Calculated properties

r2SCAN run on P21/c Hf₀.₅Zr₀.₅O₂ with 12.5% of the cations replaced by Sc, charge-balanced by O vacancies at 3.12% site concentration, zero external stress, random alloy modelled by one Hf₁₄Zr₁₄Sc₄O₆₂ SQS finished: orientationally averaged static dielectric constant, clamped cell = 18.2, smallest eigenvalue of the static εr tensor at zero strain change = 15.7, middle principal static relative permittivity at fixed strain = 19.1, greatest principal value of the static relative permittivity tensor at zero strain change = 19.9
RPBE run on Mo (Im-3m), under a constant hydrostatic pressure of 4 GPa, in tension along [100], other stresses relaxed, stress and strain counted from the hydrostatic state finished: true stress at 12.5% elongation = 28.5 GPa, true stress at 13.8% elongation = 28.1 GPa, true stress at 15% elongation = 26.8 GPa
r2SCAN+rVV10 run on vacuum-separated HfO₂ (111) slab containing 5 cation planes and constructed from the non-centrosymmetric orthorhombic structure (space group Pca2_1), c as polar axis, positive polar surface decorated with Cl⁻ and negative one with H⁺, areal density 1 per 45 Å² each (remark: not checked against measurements) finished: mean bond distance from O to its 2 nearest-neighbor cations at the surface the polarization points away from = 2.00 Å, mean QTAIM charge of O coordinated by 2 cations at the negative-polarization surface = -1.28 e, mean bond distance from O to its 3 nearest-neighbor cations at the surface the polarization points away from = 2.14 Å, mean QTAIM charge of O coordinated by 3 cations at the negative-polarization surface = -1.33 e, mean bond distance from O to its 4 nearest-neighbor cations at the surface the polarization points away from = 2.17 Å, mean QTAIM charge of O coordinated by 4 cations at the negative-polarization surface = -1.33 e
ωB97M-V//ωB97X-D3(BJ) run on homogeneous gas-phase protolytic reaction between SiH(CH₃)₃ and HCl producing SiHCl(CH₃)₂ and CH₄ finished: Eckart transmission coefficient for the highest-energy transition state at 100 °C = 1.1, Eckart transmission coefficient for the highest-energy transition state at 200 °C = 1.1, Eckart transmission coefficient for the highest-energy transition state at 300 °C = 1.1, Eckart transmission coefficient for the highest-energy transition state at 400 °C = 1
r2SCAN run on low-density amorphous InGaZnO₄ (5.24 g/cm³), O atom (bonded to 2 Ga and 1 Zn; 3.11 Å from the defect) at interstitial H (charge -1; as a hydroxyl; nearest metals Zn at 2.4 Å, Ga at 2.6 Å, In at 2.6 Å, In at 2.7 Å and Ga at 2.9 Å) (remark: not checked against measurements; a learned potential made the glass; metals trap two of the electrons, and in HSE06 such forms are almost never as stable as charge +1; without the cell's charged background, about 0.2 eV higher per unit of positive charge; with the core hole its sign may differ) finished: initial-state O 1s binding energy relative to the average for oxygen in the defect-free film = 0.27 eV, initial-state contribution to the O 1s binding energy shift, referenced to the same atom with no defect present = 0.23 eV
CCSD(T)//ωB97X-D3(BJ) run on process TaO₂I(g) + e⁻ → TaO₂(g) + I⁺(g) + 2e⁻ (remark: not checked against measurements; includes a large, rough spin-orbit shift) finished: thermodynamic threshold energy at 0 K = 13.41 eV
ωB97M-V/SMD//B3LYP-D4 run on hydrolytic Si–O bond scission of SiF₃-OH by H₃O⁺ in aqueous acid, associative pathway, 3 additional explicit waters, etchant concentration 1 mol/L (remark: this method missed its lab check; probably too high, as the hydronium must stay beside the bond) finished: electronic energy change from the isolated reactants to the product complex = -28.8 kJ mol⁻¹
rev-vdW-DF2 run on 0°-aligned H-MoTe₂ homobilayer with the top layer's anions over the bottom layer's cations (AbA BcB), at 4 GPa vertical pressure, sites listed from the bottom up, capitals for anions (remark: not checked against measurements; sensitive to the choice of valence shells) finished: interlayer distance between facing atomic planes = 3.047 Å